First-principles data

24H-CdI2, two-dimensional crystal, 3 layers by PBE+D3(BJ) => directionally averaged hole effective mass (harmonic mean) 0.608 m0
Ag4WO4 (I4/mmm, no. 139) by revTPSS (remark: doubtful) => directionally averaged hole effective mass (harmonic mean) 0.354 m0
Al4InGaTe2Se4, two-dimensional crystal by DFT (PBEsol) => directionally averaged hole effective mass (harmonic mean) 0.241 m0, alloy formation energy referenced to the corresponding In5GaTe2Se4 and Al5GaTe2Se4 sheets 0.227 meV atom⁻¹
WSSe (P3m1, no. 156), two-dimensional crystal, 2 layers by r2SCAN+D3(BJ) => directionally averaged hole effective mass (harmonic mean) 0.778 m0
In4TeSe2S (Pm, no. 6) by PBE+D3(BJ) => directionally averaged hole effective mass (harmonic mean) 0.138 m0
1T-HfSe2, two-dimensional crystal, 2 layers by PBE+D3(BJ) (remark: doubtful) => directionally averaged hole effective mass (harmonic mean) 0.178 m0
SnGeS2Se2 (Pm, no. 6) by r2SCAN+rVV10 (remark: doubtful) => directionally averaged hole effective mass (harmonic mean) 0.565 m0
Mg4ZnCd2O7 (Cm, no. 8) by DFT (PBEsol) => directionally averaged hole effective mass (harmonic mean) 1.281 m0
MgZn2CdO4 (Pm) by mBJ => directionally averaged hole effective mass (harmonic mean) 1.228 m0
W2SeTe3 (C2/m) by rev-vdW-DF2 (remark: doubtful) => directionally averaged hole effective mass (harmonic mean) 1.633 m0
CsRbPtCl3Br3 (R3m, no. 160) by DFT (PBE) (remark: doubtful) => directionally averaged hole effective mass (harmonic mean) 1.710 m0
OsRu3P8 (C2/m, no. 12) by DFT (PBEsol) => directionally averaged hole effective mass (harmonic mean) 0.341 m0, G_VRH 151.6 GPa, aggregate Young's modulus Y (VRH) 367.5 GPa, highest Γ-point phonon frequency of the simulation cell 518.0 1/cm, ΔH_mix relative to RuP2 (Pnnm) and OsP2 (Pnnm) -0.980 meV atom⁻¹, Poisson's ratio (Voigt–Reuss–Hill average) 0.212